Simulation summary

compound & symmetry & method & formation energy per atom [eV atom⁻¹] \\
\hline
monoclinic AuRuF$_7$ (gold ruthenium fluoride) & P2$_1$/m, monoclinic & r2SCAN+rVV10 & -1.63 \\